Simulation summary

harmonic transition-state theory on r²SCAN+rVV10//rev-vdW-DF2 predicts that the reaction Ru(MeCp)2* → Ru(cyclo[C(CH2)CHCHCHCH])(MeCp)* + H* on Ru(0001) precovered with 10.1 H per nm² (slab area 1.59 × 10⁻¹⁴ cm² per cell) (remark: the same calculation in rev-vdW-DF2 missed its lab check on clean surfaces' barriers; the search may have missed a lower arrangement of the layer; may be too fast, as any rise to the separated fragments isn't counted) has a log10 of the forward rate coefficient in s⁻¹ at 200 °C of 8.4, a log10 of the forward rate coefficient in s⁻¹ at 300 °C of 9.2 and a log10 of the forward rate coefficient in s⁻¹ at 400 °C of 9.8.
harmonic transition-state theory on RPBE//rev-vdW-DF2 predicts that the decomposition of surface-bound COH to surface-bound CO and hydrogen adatom on Ir(100) has a log10 of the forward rate coefficient in s⁻¹ at 200 °C of 4.4, a log10 of the forward rate coefficient in s⁻¹ at 300 °C of 5.8, a log10 of the forward rate coefficient in s⁻¹ at 400 °C of 6.8 and a log10 of the site-normalized backward rate constant in s⁻¹ at unit coverages, 300 °C of -4.2.
harmonic transition-state theory on r²SCAN+rVV10//rev-vdW-DF2 predicts that N2H4* → NH2NH* + H* on Rh(111) precovered with 3.0 PF3/nm² (slab area 1.01 × 10⁻¹⁴ cm² per cell) (remark: the same calculation in rev-vdW-DF2 missed its lab check on clean surfaces' barriers; the slab's lower magnetic state isn't used) has a log10 of the forward rate coefficient in s⁻¹ at 200 °C of 4.4, a log10 of the forward rate coefficient in s⁻¹ at 300 °C of 5.9, a log10 of the forward rate coefficient in s⁻¹ at 400 °C of 7.0 and a log10 of the site-normalized backward rate constant in s⁻¹ at unit coverages, 300 °C of 1.9.